Calculated properties

We ran DFT-LDA on the (101) surface of TaIr4Al5 [P4/mmm] (8.7 Å film) and found that its work function is 4.49 eV.
We ran GAM on the (010) facet of Ni3AgSn2Sb [Cm] (6.2 Å film) and found that its work function is 4.16 eV.